crystal & symmetry & functional & result \\
\hline
Na3ScCl6 & R-3 & DFT (PBEsol) & bulk modulus 24 GPa \\
mercury tungstate & Cmcm, No. 63 & mBJ & hole mass (harmonic mean over directions) 1.593 m_e \\